Calculated properties

| Formula | Symmetry | Theory | Result |
|---|---|---|---|
| Li3PuTi2Se6 | C2/m | r²SCAN | nearest-neighbour Li–Se distance 2.64 Å; nearest-neighbour Ti–Se distance 2.64 Å; nearest-neighbour Pu–Se distance 2.86 Å |
| Fe4O3F5 | Cmcm | r2SCAN+U | electron DOS effective mass 15 m_e; effective conduction band density of states (300 K) 1.4e+21 cm⁻³; separation between the lowest conduction band and the next one of the same spin 0.00 eV; absolute energy difference between the majority- and minority-spin conduction band edges 0.12 eV; hole effective mass mh* 13 m_e; density of states effective mass of holes 9.5 m_e |
| Sr3Rh4Ga2 | C2/m, No. 12 | r²SCAN | ρλ product along the least favorable axis 45.7 ×10⁻¹⁶ Ω m² |
| DyAgSb2 | P4/nmm | r²SCAN | nearest-neighbour Ag–Sb distance 2.88 Å; Sb–Sb nearest-neighbor distance 3.03 Å; nearest-neighbour Dy–Sb distance 3.16 Å |
| RbNaV2O6 | C2/c, No. 15 | HSE | calculated Eg (direct) 4.87 eV; calculated Eg^SOC 4.86 eV |
| Sr2HfO4 | Pbam, No. 55 | r²SCAN | avg. Bader vol. (Sr) 16.4 Å3; avg. Bader vol. (Hf) 10.4 Å3; avg. Bader vol. (O) 15.2 Å3 |
| Pt3Si | P4/mbm, No. 127 | r²SCAN | principal component of the electric field gradient at the silicon site 4.77 ×10²¹ V/m²; electric field gradient asymmetry η at the silicon nucleus 0.48 |
| PtTe4Cl | C2/m, No. 12 | r2SCAN+rVV10 | average partial charge on platinum by Bader partitioning -0.39 e; average partial charge on tellurium by Bader partitioning 0.25 e; average partial charge on chlorine by Bader partitioning -0.61 e |
| TaVPd6 | P4/mmm, No. 123 | r²SCAN | calculated bandgap 0.00 eV |
| Rb2UCl6 | C2/m, No. 12 | r2SCAN+U | effective mass of electrons 14.00 m_e |
| In2CrSnCl6 | P-1, No. 2 | r2SCAN+U+rVV10 | energy above the convex hull 67 meV/atom; theoretical density 3.70 g/cc; spin-orbit-corrected formation energy per atom -1.076 eV atom⁻¹ |
| C10H9ClN2O4 | P21, No. 4 | r2SCAN+rVV10 | average partial charge on carbon by Bader partitioning 0.34 e; average partial charge on hydrogen by Bader partitioning 0.14 e; average partial charge on oxygen by Bader partitioning -0.85 e; average partial charge on nitrogen by Bader partitioning -0.48 e; average partial charge on chlorine by Bader partitioning -0.29 e |